At the DFT-PBEsol level, In4Ga3Sb2As5 [R3m] shows a bulk modulus of 55 GPa.
At the PET-OMat-S (machine-learned potential) level, NbRu₂ [Immm, #71] shows a shear modulus (Hill average) of 96.48 GPa, a Young's modulus (Hill average) of 254.1 GPa, a Poisson's ratio (Hill average) of 0.317, a longitudinal speed of sound in a polycrystal of 5.826 km/s, a transverse speed of sound in a polycrystal of 3.017 km/s and an elastic Debye temperature of 404.1 K.
According to DFT (LDA), α-Li₃BN₂ (at 10 GPa) (remark: without LO-TO splitting) has a highest zone-center phonon of 1807 cm⁻¹.
According to TM, Pd₂CuSn [I4/mmm, #139] (-4.5% biaxial strain in the (010) plane) has a density of states within about 0.2 eV of the Fermi level of 0.325 states/eV per atom, a mean Fermi velocity of 9.359 10⁵ m/s, an energy relative to the unstrained cell of 32.86 meV/atom and a mean in-plane stress, positive in tension of -7.363 GPa.
At the CHGNet 0.3.0+D3(BJ) (machine-learned potential) level, In₆As₅N [P31m, #157] (+1% biaxial strain in the (10-10) plane) (remark: without LO-TO splitting) shows a highest zone-center phonon of 347 cm⁻¹.
According to DFT-r2SCAN, Sr₂SeH₂ [I4/mmm, #139] (on the lattice of Sr2TeH2) has a lowest optical phonon at the zone centre (negative if imaginary) of 56.15 cm⁻¹, a mean electronic relative permittivity of 4.481, a long-wavelength refractive index (mean over directions) of 2.117 and a birefringence (extraordinary less ordinary index) of -0.011.
According to DFT-r2SCAN, ScIn3O6 [Pmn21] has a mean distance from In to its 7 nearest neighbours of 2.292 Å.
At the DFT-r2SCAN level, Al3InAs4 [P-43m] shows a volume of 24 Å³ per atom.